Calculated properties

ferroelectric perovskite cadmium titanate (Pna2₁) was studied in r2SCAN, where its highest piezoelectric coupling k² for thickness-longitudinal vibration equals 32.9 %, its highest longitudinal piezoelectric charge constant equals 49.6 pC/N, its maximum longitudinal piezoelectric stress coefficient equals 8.15 C/m2, its maximum e31,f equals 3.67 C/m2, its maximum longitudinal piezoelectric voltage coefficient equals 48.9 mV m/N and its maximum piezoelectric energy-harvesting FOM (e31,f)²/(ε_0ε_r) equals 14.3 GPa. the bismuth gallium oxide BiGaO₃ (Pm) was studied in r2SCAN, where its highest piezoelectric coupling k² for thickness-longitudinal vibration equals 40.0 %, its maximum longitudinal piezoelectric stress coefficient equals 7.29 C/m2, its hydrostatic piezoelectric coefficient dh equals 22.9 pC/N and its highest piezoelectric coupling k² for thickness-shear vibration equals 82.6 %. Within r2SCAN+rVV10, Cl₁₂Cs₄Ge₃Zn (R3m) is found to have a highest piezoelectric coupling k² for thickness-longitudinal vibration of 38.5 %, a maximum longitudinal piezoelectric stress coefficient of 1.09 C/m2, a maximum e31,f of 0.70 C/m2, a maximum piezoelectric energy-harvesting FOM (e31,f)²/(ε_0ε_r) of 2.9 GPa, a hydrostatic piezoelectric coefficient dh of 62.9 pC/N and a minimum principal piezoelectric strain coefficient for a field along the polar axis of 13.2 pC/N. Within r2SCAN+rVV10, Cl₄ORbTa (P4) is found to have a highest piezoelectric coupling k² for thickness-longitudinal vibration of 43.6 %, a highest longitudinal piezoelectric charge constant of 29.0 pC/N, a maximum longitudinal piezoelectric stress coefficient of 2.37 C/m2, a maximum e31,f of 0.52 C/m2, a maximum longitudinal piezoelectric voltage coefficient of 189.4 mV m/N and a maximum piezoelectric energy-harvesting FOM (e31,f)²/(ε_0ε_r) of 3.7 GPa. Within r2SCAN, CASN (Cc) is found to have a highest piezoelectric coupling k² for thickness-longitudinal vibration of 1.3 %, a highest longitudinal piezoelectric charge constant of 3.1 pC/N, a maximum longitudinal piezoelectric stress coefficient of 0.59 C/m2, a maximum e31,f of 0.87 C/m2, a maximum longitudinal piezoelectric voltage coefficient of 31.6 mV m/N and a maximum piezoelectric energy-harvesting FOM (e31,f)²/(ε_0ε_r) of 8.0 GPa. Within r2SCAN, barium zincate (I4̄2d) is found to have a highest piezoelectric coupling k² for thickness-longitudinal vibration of 8.9 %, a maximum longitudinal piezoelectric stress coefficient of 1.37 C/m2, a maximum e31,f of 3.10 C/m2, a maximum piezoelectric energy-harvesting FOM (e31,f)²/(ε_0ε_r) of 48.9 GPa, a hydrostatic piezoelectric coefficient dh of 0.0 pC/N and a highest piezoelectric coupling k² for thickness-shear vibration of 44.2 %. CaAl2S4 (I-4) was studied in r2SCAN, where its highest piezoelectric coupling k² for thickness-longitudinal vibration equals 10.3 %, its highest longitudinal piezoelectric charge constant equals 30.3 pC/N, its maximum longitudinal piezoelectric stress coefficient equals 0.73 C/m2, its maximum longitudinal piezoelectric voltage coefficient equals 254.0 mV m/N, its hydrostatic piezoelectric coefficient dh equals 0.0 pC/N and its highest piezoelectric charge constant in shear equals 126.1 pC/N. Within r2SCAN, BaTiGe3O9 (P-6c2) is found to have a highest piezoelectric coupling k² for thickness-longitudinal vibration of 0.1 %, a highest longitudinal piezoelectric charge constant of 1.1 pC/N, a maximum longitudinal piezoelectric stress coefficient of 0.11 C/m2, a maximum e31,f of 0.15 C/m2, a maximum longitudinal piezoelectric voltage coefficient of 10.7 mV m/N and a maximum piezoelectric energy-harvesting FOM (e31,f)²/(ε_0ε_r) of 0.2 GPa.